Computed values

r²SCAN+rVV10 shifted to the HSE06 gap run on alpha-HIO3 finished: long-wavelength refractive index = 2.06, high-frequency dielectric constant = 4.26, index of refraction at 589 nm = 2.13, optical birefringence (λ → ∞) = 0.096, refractive-index anisotropy at 589 nm = 0.104, Abbe coefficient = 24 [experiment: refractive index = 1.98 (α, at 633 nm), size of the birefringence = 0.1371 (α, single crystal, at 1064 nm)]